{"formula": "Na3Sr3GaAs4", "sg": "P6_3mc, #186", "xc": "r²SCAN+rVV10", "ECS flatness": 1, "surface energy weighted by Wulff facet area fractions [J/m²]": 0.67}
{"formula": "AgTaWO6", "sg": "R3", "xc": "r²SCAN+U", "remark": "with most of the surface rearranged", "ECS flatness": 1}
{"formula": "wurtzite-stannite copper cadmium germanium sulfide", "sg": "Pmn2_1, #31", "xc": "r²SCAN+rVV10", "ECS flatness": 1.47, "fractional area of the dominant set of symmetry-equivalent faces on the Wulff polyhedron [%]": 40, "surface energy weighted by Wulff facet area fractions [J/m²]": 0.544}
{"formula": "SrLaMgRuO6", "sg": "P2_1, #4", "xc": "DFT-r2SCAN", "ECS flatness": 1.09}
{"formula": "Sr3As4", "sg": "Fdd2, #43", "xc": "r²SCAN+rVV10", "ECS flatness": 1.06, "surface energy weighted by Wulff facet area fractions [J/m²]": 0.691}
{"formula": "LiNbO3-type zinc metastannate", "sg": "R3c, #161", "xc": "DFT-r2SCAN", "ECS flatness": 1.04}
{"formula": "HgSb2", "sg": "I4_122, #98", "xc": "r²SCAN+rVV10", "ECS flatness": 1, "crystal elongation from the Wulff construction": 1.18, "sphericity Ψ of the equilibrium particle shape": 0.93, "E_f of a 5 nm nanoparticle [eV per atom]": 0.161}
{"formula": "ordered BaZr0.75Ti0.25O3", "sg": "Im-3m, #229", "xc": "r²SCAN+rVV10", "remark": "with most of the surface rearranged", "ECS flatness": 1, "surface energy weighted by Wulff facet area fractions [J/m²]": 1.445}
{"formula": "Ca3Ni2O7", "sg": "Cmc2_1, #36", "xc": "DFT-r2SCAN", "ECS flatness": 1.48}
{"formula": "ordered HgGeAs1.5P0.5", "sg": "C2, #5", "xc": "r²SCAN+rVV10", "ECS flatness": 1.04, "fractional area of the dominant set of symmetry-equivalent faces on the Wulff polyhedron [%]": 19}
{"formula": "Bi2FeGaO6", "sg": "R3, #146", "xc": "r²SCAN+U", "ECS flatness": 1}
{"formula": "Cd2Sn2As3N", "sg": "C2, #5", "xc": "DFT-r2SCAN", "ECS flatness": 1.023, "crystal elongation from the Wulff construction": 1.07}
{"formula": "Cu2HgSiSe2S2", "sg": "C2, #5", "xc": "r²SCAN+rVV10", "ECS flatness": 1.22, "fractional area of the dominant set of symmetry-equivalent faces on the Wulff polyhedron [%]": 29, "surface energy weighted by Wulff facet area fractions [J/m²]": 0.556}
{"formula": "Cu2ZnSiTe2Se2", "sg": "C2, #5", "xc": "r²SCAN+rVV10", "ECS flatness": 1.1, "fractional area of the dominant set of symmetry-equivalent faces on the Wulff polyhedron [%]": 24}
{"formula": "Na3Fe5O9", "sg": "C2/c", "xc": "r²SCAN+U+rVV10", "ECS flatness": 1.42, "surface energy weighted by Wulff facet area fractions [J/m²]": 1.10}
{"formula": "wurtzite cadmium telluride", "xc": "r²SCAN+rVV10", "ECS flatness": 1, "surface energy weighted by Wulff facet area fractions [J/m²]": 0.39}
{"formula": "wurtzite CdSe", "sg": "P63mc", "xc": "r²SCAN+rVV10", "ECS flatness": 1, "surface energy weighted by Wulff facet area fractions [J/m²]": 0.51}
{"formula": "Zn2VN3", "sg": "Cmc2_1, #36", "xc": "DFT-r2SCAN", "ECS flatness": 1.27, "fractional area of the dominant set of symmetry-equivalent faces on the Wulff polyhedron [%]": 33, "surface energy weighted by Wulff facet area fractions [J/m²]": 1.54}
{"formula": "weberite-type Na2Te2O7", "xc": "DFT-r2SCAN", "remark": "with most of the surface rearranged", "ECS flatness": 1.04, "surface energy weighted by Wulff facet area fractions [J/m²]": 1.04}
{"formula": "Fe3CrV4O16", "sg": "C2, #5", "xc": "r²SCAN+U", "ECS flatness": 1.03}
{"formula": "Ge3TeSe2", "sg": "P3m1, #156", "xc": "r²SCAN+rVV10", "ECS flatness": 1.09}
{"formula": "wurtzite-stannite Cu2CdSiSe4", "xc": "r²SCAN+rVV10", "ECS flatness": 1.44, "fractional area of the dominant set of symmetry-equivalent faces on the Wulff polyhedron [%]": 42, "surface energy weighted by Wulff facet area fractions [J/m²]": 0.451, "E_f of a 5 nm nanoparticle [eV per atom]": -0.371}
{"formula": "LiNbO3-type FeScO3", "sg": "R3c", "xc": "DFT-r2SCAN", "ECS flatness": 1.05}
{"formula": "Bi14CrO24", "sg": "P1", "xc": "r²SCAN+rVV10", "remark": "with most of the surface rearranged", "ECS flatness": 1, "fractional area of the dominant set of symmetry-equivalent faces on the Wulff polyhedron [%]": 21}